crystal	system	method	remark	zero-point vibrational energy (ZPVE) correction to the saddle-point energy relative to the free molecule and the gas-free glass [eV]	zero-point contribution to the energy of reaction (referenced to the isolated molecule and pristine glass) [eV]
InGaZnO<sub>4</sub> glass	reaction In-O + H2 → In-H + H-O of one molecule with one In-O bond, attack at the In of one InO6 unit, on a typical 2.19 Å bond whose leaving O is shared by 4 In at 108°, 112° and 139° to it	r²SCAN+rVV10	a learned potential made the glass; other bonds change too; reducing the cations instead may be far more favourable	0.08	0.23